Simulation summary

Crystal; Space group; Theory; Remark; Harmonic average of the effective mass of holes over crystal directions [m0]
Rb2AuCuSe2; C2/m, monoclinic; r2SCAN+D3(BJ)-ATM; -; 0.439
Na5InO4; C2/m; r2SCAN meta-GGA; doubtful; 1.809
CaMgSe2; P4/mmm, tetragonal; WC; -; 0.315
GaAlBP3; P3m1, trigonal; TASK; -; 0.278